Simulation summary

With PBEsol, we obtain for monoclinic Nb3V2N5 in Cm, no. 8 a volume per atom of 9.8 Å³ per atom.

With r2SCAN, we obtain for W at the Mo position (14-fold site) in tetragonal Mo5Cr4 in I4/mmm, no. 139 (10% W) an a-axis lattice constant of 9.068 Å, a lattice constant c of 3.041 Å, an average bond length at the dopant site (14 nearest neighbors) of 2.812 Å and an atomic volume change ΔΩ/Ω0 of 0.085 %.

With r2SCAN, we obtain for orthorhombic WSi2 in Cmcm, no. 63 a density of electronic states g(E) within roughly 0.4 eV on either side of the Fermi level of 0.328 states/eV per atom.

Calculations on orthorhombic Ir3CoSi2 in Pmc21, no. 26 with SevenNet-l3i5 (machine-learned potential) yield a Voigt–Reuss–Hill shear modulus of 68.99 GPa, an E_Hill of 189.2 GPa, a νH of 0.371, an isotropic aggregate VP of 4.809 km/s, a transverse elastic wave velocity in the polycrystal of 2.179 km/s and an elastic-constant Debye temperature TD of 309.7 K.